DFT results

Within TASK, a regular Si-Si bond near the interface of SiO2 on relaxed Si0.75Ge0.25(001) (0.5 Å into the Si0.75Ge0.25 from interface 1, at a site bonded to 1 Ge + 1 O + 2 Si) (remark: one site in one model; shallow levels aren't counted) is found to have a charge state stable throughout the band gap of Si$_{0.75}$Ge$_{0.25}$ of 0.00 e.
Within HSE06, interstitial Ge near the interface of HfO2/SiO2 on Si0.75Ge0.25(001) strained to Si (0.9 Å into the Si0.75Ge0.25 from interface 4, the lower (001) face of Si0.75Ge0.25 against SiO2, bonded to 3 O at charge +2, bonded to 2 Si at charge -1) (remark: one site in one model; shallow levels aren't counted) is found to have a charge state stable throughout the band gap of Si$_{0.75}$Ge$_{0.25}$ of 0.00 e.